Q: What does r2SCAN+rVV10 give for RbGaAl2Te5 (No. 8)?
A: The density ρ is 4.59 g/cm3, the energy relative to competing phases is 29 meV atom⁻¹ and the cohesive energy (E_coh) is 3.31 eV/atom.

Q: What does r2SCAN+rVV10 give for LuAl2 (P6/mmm)?
A: The density ρ is 6.57 g/cm3, the energy relative to competing phases is 42 meV atom⁻¹, the cohesive energy (E_coh) is 4.53 eV/atom and the D(EF) is 0.32 per eV per atom.
As measured, LuAl2 (Fd-3m) has a density of 6.552 g/cm³ (X-ray density).

Q: What does r2SCAN+rVV10 give for InTeI (No. 59)?
A: The formation energy per atom is -0.46 eV/atom.

Task: estimate the a learned potential, on a structure that the potential relaxed and DFT didn't result for BaAu2H2 (No. 187).
Answer: volume of the MLFF-optimized structure without DFT optimization 18.77 Å³ per atom, formation energy from a machine-learning potential on its own relaxed structure without DFT relaxation -0.333 eV/atom and energy relative to competing phases from a machine-learning potential, on a geometry optimized with the potential but not with DFT 83 meV atom⁻¹

Q: What does r2SCAN, from the optical spectrum give for CaCdIn6 (No. 225)?
A: The intraband plasma frequency is 7.55 eV.

Task: estimate the rev-vdW-DF2 result for K2MgRuH6 (No. 164).
Answer: formation energy per atom -0.34 eV/atom

Q: What does DFT-r2SCAN give for ScCoH3 (No. 63)?
A: The formation energy per atom is -0.50 eV/atom.

Q: What does DFT-r2SCAN give for Ta2O5 (No. 12) (remark: without LO-TO splitting)?
A: The maximum zone-center phonon frequency (no LO-TO splitting) is 861 cm⁻¹.

Q: What does DFT-r2SCAN give for Ca2RhH4 (No. 139)?
A: The V/N is 13.0 Å³ per atom.

Task: estimate the r2SCAN+rVV10 result for Hg3SO4 (No. 11).
Answer: calculated energy gap 1.37 eV

Task: estimate the r2SCAN+rVV10 result for Tl4SrI6 (P4/mnc).
Answer: rigidity modulus 8.5 GPa and E-modulus 21.8 GPa

Task: estimate the r2SCAN+rVV10 result for K2Ag2SnSe4 (No. 21).
Answer: energy relative to competing phases 29 meV atom⁻¹

Task: estimate the DFT-r2SCAN result for CsCdAsO4 (No. 9).
Answer: static dielectric constant ε0 7.2

Q: What does DD-r2SCANH with spin-orbit coupling give for KAlSiTe4 (P4/nbm)?
A: The energy by which the lowest direct gap exceeds the band gap with the DD-r2SCANH functional is 0.00 eV.

Q: What does r2SCAN+rVV10 give for Li2AlTeI3 (No. 8)?
A: The static dielectric constant ε0 is 5.8.

Task: estimate the DFT-HSE06 result for AgAuO2 (No. 12).
Answer: formation energy per atom -0.02 eV/atom